DFT results

Within r2SCAN with spin–orbit coupling + Boltzmann transport with a constant mean free path, CoGa3 (#136) (r2SCAN-relaxed structure) (remark: the same calculation in r2SCAN missed its lab check; the mean Hall coefficient's sign depends on the scattering that is assumed) is found to have an ordinary RH (B ∥ a, B → 0, 295 K) of 6.82 ×10⁻¹⁰ m³/C, an ordinary part of the weak-field Hall coefficient at 295 K for H//c (RH < 0 if electron-like) of -12.8 ×10⁻¹⁰ m³/C and an orientationally averaged weak-field ordinary Hall coefficient at 295 K of 0.289 ×10⁻¹⁰ m³/C.
Within r²SCAN, P21/c HfO2 with 6.25% of the cations replaced by Sn (epitaxial constraint: polar phase (111), biaxial strain +2%, orientation of lowest energy for this phase, 1 SQS, Hf30Sn2O64) (remark: not checked against measurements) is found to have an average low-frequency dielectric constant at constant strain of 18.5, a static ε^S33 in the film frame, long axis at ~55° and twofold axis at ~55° to the film normal, normal within the obtuse monoclinic angle of 19.3, an average high-frequency dielectric constant ε∞ of 4.68, a smallest principal static relative permittivity, strain-clamped of 15.3, a median principal value of the static relative permittivity tensor, constant strain of 19.6 and a largest eigenvalue of the static dielectric tensor at fixed strain of 20.5.